First-principles data

* Ag9InSnSb in P4mm, +0.8% uniaxial strain along [110]: SevenNet-l3i5 (machine-learned potential) volume 20 Å³/atom
* Ge6O in P-31m, No. 162: rev-vdW-DF2 volume 18 Å³/atom